Computed values

Q: What does DFT (r2SCAN) give for Y4C2BiSb (space group P-6m2)?
A: The T_vis of a 10 nm film is 32 %.

Task: estimate the r2SCAN+rVV10 result for Sr4Pd2Bi5 (space group P2/m).
Answer: T_vis of a 10 nm film 35 %

Q: What does r2SCAN+rVV10 give for bismuth (Bi) (space group I4/mmm)?
A: The T_vis of a 10 nm film is 24 %.

Task: estimate the DFT (r2SCAN) result for orthorhombic copper(II) selenide.
Answer: T_vis of a 10 nm film 52 %

Task: estimate the DFT (r2SCAN) result for AlPd2Ca (space group R-3m).
Answer: T_vis of a 10 nm film 48 %

Task: estimate the DFT (r2SCAN) result for Mg2SbS (space group R-3m).
Answer: T_vis of a 10 nm film 53 %

Task: estimate the DFT (r2SCAN) result for SrAu2Ga (space group R-3m).
Answer: T_vis of a 10 nm film 47 %

Task: estimate the DFT (r2SCAN) result for Pt3Ba (space group R-3m).
Answer: T_vis of a 10 nm film 36 %

Q: What does DFT (r2SCAN) give for TaLi2O3 (space group Immm)?
A: The T_vis of a 10 nm film is 86 %.

Q: What does r2SCAN+rVV10 give for Ca2SbSe (space group C2/m)?
A: The T_vis of a 10 nm film is 74 %.

Q: What does DFT (r2SCAN) give for InSrSi (space group P63/mmc)?
A: The T_vis of a 10 nm film is 35 %.

Task: estimate the r2SCAN+U+rVV10 result for NiOBr (space group P4/nmm).
Answer: T_vis of a 10 nm film 68 %

Q: What does DFT (r2SCAN) give for PdSrP (space group P63/mmc)?
A: The T_vis of a 10 nm film is 42 %.

Q: What does r2SCAN+rVV10 give for neodymium tritelluride (NdTe3) (space group Cmcm)?
A: The T_vis of a 10 nm film is 57 %.

Task: estimate the DFT (r2SCAN) result for Co2CaN2 (space group I4/mcm).
Answer: T_vis of a 10 nm film 38 %

Task: estimate the r2SCAN+rVV10 result for BaSrBiF2 (space group I4mm).
Answer: T_vis of a 10 nm film 86 %